Simulation summary

melt-quenched amorphous InGaZnO₄ (quench rate 270 K/ps), In atom (bonded to 6 O; 3.46 Å from the defect) at an O vacancy holding one H (charge -1; as H on metal; the missing O was bonded to 2 In and 1 Ga; nearest metals In at 1.8 Å, Ga at 2.1 Å, In at 2.4 Å, In at 3.5 Å and Ga at 3.5 Å)
functional: LAK on r2SCAN geometries
remark: such values missed their lab check, which had only other elements; a learned potential made the glass; it may ionize in a larger cell; metals trap two of the electrons, and in HSE06 such forms are almost never as stable as charge +1; the sign means little, as η is near 1
QCC C_Q for In-115: -196 MHz

amorphous In-Ga-Zn-O (In:Ga:Zn = 2:1:1), In atom (bonded to 6 O; 3.13 Å from the defect) at interstitial H (charge +1; as a hydroxyl; nearest metals Ga at 2.5 Å, Zn at 2.6 Å, In at 2.7 Å, Zn at 2.8 Å and In at 3.0 Å)
functional: r²SCAN
remark: such values missed their lab check, which had only other elements; a learned potential made the glass; includes a lasting rearrangement of the glass
QCC C_Q for In-115: 265 MHz
electric field gradient asymmetry parameter: 0.68

amorphous In-Ga-Zn oxide (In:Ga:Zn = 5:1:3), In atom (bonded to 5 O; 2.36 Å from the defect) at an O vacancy (charge +2; the missing O was bonded to 2 In and 2 Zn; nearest metals In at 2.4 Å, Zn at 2.5 Å, Zn at 2.5 Å, In at 2.7 Å and Zn at 3.0 Å)
functional: r²SCAN
remark: such values missed their lab check, which had only other elements; a learned potential made the glass
QCC C_Q for In-115: 240 MHz
electric field gradient asymmetry parameter: 0.76

amorphous In₂O₃ (a-In₂O₃), In atom (bonded to 5 O; 3.10 Å from the defect) at interstitial H (charge -1; as a hydroxyl; nearest metals In at 2.6 Å, In at 2.7 Å, In at 2.8 Å, In at 2.8 Å and In at 3.1 Å)
functional: r²SCAN
remark: such values missed their lab check, which had only other elements; a learned potential made the glass; it may ionize in a larger cell; metals trap two of the electrons, and in HSE06 such forms are almost never as stable as charge +1; includes a lasting rearrangement of the glass
QCC C_Q for In-115: -81 MHz
electric field gradient asymmetry parameter: 0.59

amorphous In-Ga-Zn-O (In:Ga:Zn = 4:2:3), In atom (bonded to 5 O; 3.76 Å from the defect) at an O vacancy (charge +2; the missing O was bonded to 1 Ga and 2 Zn; nearest metals Zn at 2.0 Å, Ga at 2.1 Å, Zn at 2.3 Å, In at 3.5 Å and Ga at 3.6 Å)
functional: LAK on r2SCAN geometries
remark: such values missed their lab check, which had only other elements; a learned potential made the glass
QCC C_Q for In-115: 261 MHz

amorphous In-Ga-Zn-O (In:Ga:Zn = 10:1:1), In atom (bonded to 5 O; 2.80 Å from the defect) at interstitial H (charge +1; as a hydroxyl; nearest metals In at 2.5 Å, In at 2.6 Å, In at 2.8 Å, In at 2.9 Å and In at 2.9 Å)
functional: LAK on r2SCAN geometries
remark: such values missed their lab check, which had only other elements; a learned potential made the glass; the structure isn't a minimum in HSE06; includes a lasting rearrangement of the glass
QCC C_Q for In-115: 184 MHz

amorphous In-Ga-Zn oxide (In:Ga:Zn = 3:1:2), In atom (bonded to 5 O; to 6 O without the defect; 2.65 Å from the defect) at an O vacancy (charge +2; the missing O was bonded to 1 In, 1 Ga and 2 Zn; nearest metals Zn at 2.3 Å, In at 2.7 Å, Zn at 2.7 Å, Ga at 2.9 Å and Ga at 3.3 Å)
functional: LAK on r2SCAN geometries
remark: such values missed their lab check, which had only other elements; a learned potential made the glass
QCC C_Q for In-115: 218 MHz

amorphous In-Ga-Zn-O (In:Ga:Zn = 4:1:1), In atom (bonded to 5 O at 2.00 to 2.51 Å), pristine, quenched model 3
functional: HSE06 on r2SCAN geometries
remark: such values missed their lab check, which had only other elements; a learned potential made the glass
QCC C_Q for In-115: -402 MHz